{"compound": "BaFeCoAs2", "space_group": "I-4m2, no. 119", "system": "-1% biaxial strain parallel to (001)", "method": "PBE", "volume [Å³ per atom]": 19.7}
{"compound": "Ti2AlC MAX phase", "space_group": "P6_3/mmc, no. 194", "system": "under 12 GPa pressure", "method": "PBEsol", "density of states within about 0.2 eV of the Fermi level [states/eV per atom]": 0.344}
{"compound": "Pb2SeTe", "space_group": "R-3m", "system": "-1% biaxial strain in the (0001) plane", "method": "PET-OMat-S (machine-learned potential)", "lowest optical phonon at the zone centre (negative if imaginary) [cm⁻¹]": 18.62}
{"compound": "NbSSe", "space_group": "R3m", "system": "on the lattice of MoSSe", "method": "PBE+D3(BJ)", "density of states within about 0.2 eV of the Fermi level [states/eV per atom]": 0.818, "mean Fermi velocity [10⁵ m/s]": 2.588}
{"compound": "Ti4ZnGeC2", "space_group": "P-6m2, no. 187", "method": "PET-OMat-S (machine-learned potential)", "shear modulus (Hill average) [GPa]": 83.26, "Young's modulus (Hill average) [GPa]": 206.3, "elastic constant C11 [GPa]": 270.7, "elastic constant C12 [GPa]": 87.51, "elastic constant C13 [GPa]": 60.34, "elastic constant C33 [GPa]": 234.1}
{"compound": "ordered W0.5Mo0.5Si2", "space_group": "P2, no. 3", "system": "+1.6% biaxial strain parallel to (010)", "method": "PBEsol", "energy relative to the unstrained cell [meV/atom]": 10.48, "mean in-plane stress, positive in tension [GPa]": 7.785}
{"compound": "B2 RhAl", "space_group": "Pm-3m", "system": "at 10 GPa", "method": "PBEsol", "lattice constant a [Å]": 2.930, "density [g/cm³]": 8.572, "mean distance to the nearest neighbour [Å]": 2.538, "shortest distance from Rh to its first shell of neighbours [Å]": 2.538, "longest distance from Rh to its first shell of neighbours [Å]": 2.538, "change in volume [%]": -4.173, "experiment": "RhAl (CsCl type, Pm-3m) at ambient pressure: a = 2.986 Å; RhAl (Pm-3m) at ambient pressure: density 8.1 g/cm³ (X-ray)"}
{"compound": "Co2Al5", "space_group": "P6_3/mmc, no. 194", "method": "PBEsol", "density of states within about 0.4 eV of the Fermi level [states/eV per atom]": 0.283}